Calculated properties

With DFT-PBEsol, we obtain for a (100)-cut slab of SrTeO₄ (ca. 8 Å thick, outermost oxygen exchanged for sulfur) a mean nearest-neighbour (NN) spacing of 2.108 Å, a thickness excluding van der Waals radii of 8.960 Å and a distance from a substituted site to the nearest host atom in the film of 2.401 Å.
With hybrid DFT (HSE06), we obtain for a Pd-on-vanadium substitution (Pd_V) in orthorhombic TaVO₅ in Pnma (1/4 substitution) (remark: doubtful: it includes the strain energy of another functional's geometry) a substitution energy of 12.39 eV.
Calculations on monoclinic HfAu₄Hg in C2/m with AM05 yield a formation energy per atom of -0.36 eV/atom.
Calculations on a neutral missing Sm atom (VSm) in tetragonal KNaSmNbO₅ in P4/nmm (36 atoms per supercell) with DFT-PBEsol yield a net μ_spin per cell of 12 μ_B and a largest local spin magnetic moment μ_spin of 4.748 μ_B.